First-principles data

CuInP2S6-structured CuInP2S6 in the monolayer limit, +2% in-plane biaxial strain, coherent polarization reversal, lattice parameters held fixed by DFT (LDA) (remark: not checked against measurements) → switching barrier 247.95 meV per 10-atom cell